Calculated properties

lanthanum dititanate (space group C2/m), neutral Vac_Ti center, 33-atom cell, from the pure elements by mBEEF (remark: doubtful: it includes the strain energy of another functional's geometry) → formation energy 13.6 eV
ScPd7P2 (space group I4/mmm), neutral P_Pd center (11-fold site), 30-atom cell, from the pure elements by r2SCAN+rVV10 → formation energy 1.8 eV
K2NaNbSe4 (100) surface (space group I-42m), 4.0 Å film by HSE06 → surface energy σ 0.2 J/m2
Rb2NaMnH6 (space group P-3m1), (11-20) surface, 8.9 Å film by HISS → ionisation energy 4.1 eV
TiNi2Ga (110) surface (space group P4/mmm), 8.5 Å film by r2SCAN → electronic density of states near the Fermi level (within about 0.2 eV) 0.719 states/eV per atom
BaRh2Zn (11-20) surface (space group R3m), 8.7 Å film by r2SCAN+SOC → vacuum work function 3.2 eV
Ni2VS4 (space group Imma), Fe_Ni center (4-fold site), 1 in 8 by LDA → electronic density of states near the Fermi level (within about 0.4 eV) 0.658 states/eV per atom, spin polarization ratio near the Fermi energy 1.18 %, net spin magnetic moment per cell 2.537 Bohr magnetons, max. atomic spin moment m_s 1.137 Bohr magnetons
LiTlZnSe2 (space group P3m1), Sb substituting for Se (next to 1 Li and 3 Zn), 1 in 12 by HSE06 → calculated gap between the highest occupied and lowest unoccupied levels 0.000 eV
Hf2Pt2S3Se5, neutral S-on-Pt antisite in a sheet, 36-atom cell by r2SCAN → calculated largest energy gap near the Fermi level 0.873 eV, calculated gap between the highest occupied and lowest unoccupied levels 0.873 eV
Fe3Co4Ge2 (space group P-3m1) by r2SCAN → electronic density of states near the Fermi level (within about 0.2 eV) 0.418 states/eV per atom, spin polarization ratio near the Fermi energy -25.21 %, max. atomic spin moment m_s 3.092 Bohr magnetons
TiAgCuAl (110) surface (space group P4mm), 4.0 Å film by r2SCAN → average nearest-neighbor distance ⟨d_NN⟩ 2.589 angstrom, geometric slab thickness excluding atomic radii 2.028 angstrom, closest atom–atom distance 2.474 angstrom
YCu6Ge2 (space group P4/mmm), Ga_Ge center, 1 in 8 by HSE06 → electronic density of states near the Fermi level (within about 0.4 eV) 0.257 states/eV per atom
ZrTiVSe6 (space group Cm) by rVV10 → volume per atom 24 Å³/atom
LaCoIn5 (space group P4/mmm), Sr_La center, 1 in 4 by r2SCAN → electronic density of states near the Fermi level (within about 0.4 eV) 0.427 states/eV per atom
LiLa2FeO6 (space group R-3), Ir substituting for Fe, 1 in 4 by r2SCAN+rVV10 (remark: not the ground state) → net spin magnetic moment per cell 11 Bohr magnetons, max. atomic spin moment m_s 2.412 Bohr magnetons
Hf2TaNbC4 (space group I4/mmm), Si_C center (next to 4 Hf, 1 Nb and 1 Ta), 1 in 16 by r2SCAN+SOC → substitutional energy 4.0 eV
SrCeN2 (10-10) surface (space group R-3m), 10.4 Å film by r2SCAN → surface energy σ 1.9 J/m2
Sr2PtCu3Ge4 (space group C222) by r2SCAN+SOC → electronic density of states near the Fermi level (within about 0.4 eV) 0.412 states/eV per atom
ilmenite-type ZnTiO3 (space group R-3) by PBEsol → second-order elastic constant C44 38.57 GPa, Poisson's ratio (Voigt–Reuss–Hill average) 0.360, polycrystalline P-wave velocity 7.171 km s⁻¹, S-wave velocity of the polycrystalline material 3.349 km s⁻¹, elastic Debye temperature θ_D 517.1 K
Ag2AsS3 (space group Cm), Cl substituting for S (next to 2 Ag and 2 As), 1 in 15 by vdW-DF-cx (remark: doubtful: it includes the strain energy of another functional's geometry) → substitutional energy -0.7 eV
Sr3MnNi2O9 (space group P-3m1) by r2SCAN → electronic density of states near the Fermi level (within about 0.4 eV) 0.792 states/eV per atom, spin polarization ratio near the Fermi energy -18.13 %, max. atomic spin moment m_s 2.690 Bohr magnetons
europium(III) vanadate (001) surface (space group I41/a), 11.3 Å film by r2SCAN → ionisation energy 7.3 eV
FeCoSb4 (space group P2/m) by LDA → net magnetization 0.1 Bohr magnetons per atom
Fe6AlSi (space group P4/mmm) by r2SCAN → length of lattice vector a 3.613 angstrom, c-axis length 7.226 angstrom
B1 yttrium monoselenide (001) surface, 11.4 Å film by r2SCAN → electronic density of states near the Fermi level (within about 0.2 eV) 0.457 states/eV per atom
Ca3Sn (10-11) surface (space group P63/mmc), 8.2 Å film by SOGGA → electronic density of states near the Fermi level (within about 0.2 eV) 1.017 states/eV per atom
chromium diboride (space group P63/mmc), neutral B_i center, 48-atom cell by PBEsol+DMFT → maximum PM-phase persistent d-shell moment 0.183 Bohr magnetons, largest instantaneous d-shell moment m_inst 1.867 Bohr magnetons
silicon monophosphide, Al_Si center in a sheet, 1 in 32 by r2SCAN → net spin magnetic moment per cell 1 Bohr magnetons, max. atomic spin moment m_s 0.079 Bohr magnetons
Ti2Sn2SSe7 (space group P3m1), neutral Vac_Se center (site 3 of 7), 36-atom cell, from the pure elements by r2SCAN+D3(BJ)+SOC (remark: doubtful: it includes the strain energy of another functional's geometry) → formation energy 1.5 eV
Sr2CaRuO6 (space group Fm-3m) by r2SCAN (remark: not the ground state) → bulk modulus B_0 127 GPa
Ti2NiAl3 (space group P63/mmc) by HSE06 → net magnetization 0.5 Bohr magnetons per atom
TiAl3N4 (100) surface (space group I4/mmm), 8.2 Å film by PBEsol → electronic density of states near the Fermi level (within about 0.2 eV) 0.286 states/eV per atom